First-principles data

With r²SCAN+rVV10, we obtain for Pbcn W2C(010) covered by P6_3/mcm Ta5N6(10-12) an ideal work of separation (W_sep) of 3.66 J/m2, a shortest distance across the interface of 2.03 Å and a work function difference (Ta5N6 minus W2C) of -1.30 eV.